First-principles data

YMg2Pt3 (space group P4/mmm) was studied in DFT-r2SCAN, where its width of the hyperbolic frequency range equals 0.00 eV and its average interband ε₂ between 800 and 2500 nm equals 31. MnK$_{3}$H$_{5}$ (space group I4/mcm) was studied in DFT-r2SCAN, where its shear modulus G equals 11.8 GPa, its Young's modulus equals 28.6 GPa, its Poisson's ratio equals 0.21, its crystal density equals 1.79 g/cm3, its B equals 16.3 GPa and its elastic anisotropy index Aᵁ equals 0.20. Within DFT-r2SCAN, BiCuNiSe3 (space group P212121) is found to have an energy separation ΔE to the next valence band of 0.00 eV. Within r2SCAN + spin-orbit coupling, YbCl$_{2}$ (space group Pbca) is found to have a VB spin splitting of 0.00 meV, a k-linear spin-splitting coefficient of the valence band of 0.00 eV Å, a spin splitting Δ$_{CB}$ of 0.00 meV and a spin-splitting strength α in the conduction band of 0.00 eV Å. Within DFT-r2SCAN, CoAuSnSe3 (space group Cmcm) is found to have an average partial charge on cobalt by Bader partitioning of 0.64 e, an average partial charge on gold by Bader partitioning of -0.17 e, an average partial charge on tin by Bader partitioning of 1.04 e and an average partial charge on selenium by Bader partitioning of -0.51 e. Within DFT-r2SCAN, AlZn$_{3}$Pt$_{4}$Ca$_{2}$ (space group P-4m2) is found to have a ħω_p (intraband, unscreened) of 4.55 eV, a smallest principal Drude plasma energy ħω_p of 4.07 eV, a localized surface plasmon resonance quality factor −ε$_{1}$/ε$_{2}$ at 633 nm of 0.62, a solar absorptance α$_{s}$ (opaque) of 34 %, a VLT (10 nm film) of 28 % and a width of the hyperbolic frequency range of 0.00 eV. Ir$_{2}$Ca$_{3}$Ge$_{4}$ (space group C2/m) was studied in DFT-r2SCAN, where its volume-normalised absorption cross-section of a small spherical particle in water over 400–700 nm equals 16 μm²/μm³ and its volume-normalised absorption cross-section of a small spherical particle in water over 700–1350 nm equals 6.4 μm²/μm³. Within r2SCAN+rVV10, La5InSe8 (space group I-4) is found to have a shear modulus G of 30.0 GPa, a Young's modulus of 77.6 GPa, a Poisson's ratio of 0.29, a crystal density of 6.33 g/cm3, a B of 62.3 GPa and an elastic anisotropy index Aᵁ of 0.55. Within DFT-r2SCAN, Rh$_{2}$PdLi$_{2}$O$_{6}$ (space group C2/m) is found to have a CBM effective mass of 2.00 m0. CuHPO$_{3}$·2H$_{2}$O (space group P2$_{1}$2$_{1}$2$_{1}$) was studied in DFT-r2SCAN, where its 2p orbital population per O atom (occupied states) equals 5.1 and its oxygen 2p band centre (filled states only, valence band top at zero) equals -4.00 eV. Within DFT-r2SCAN, Zr$_{3}$CaK$_{2}$O$_{8}$ (space group R3m) is found to have an energy separation ΔE to the next valence band of 0.00 eV. Within r2SCAN shifted to the HSE06 gap, Ca2MgWO6 (space group P21/c) is found to have a c-axis refractive index at 589 nm of 2.09, a refractive index n along [010] at λ = 589 nm of 2.11 and a RI (589 nm, ⊥ bc plane) of 2.11.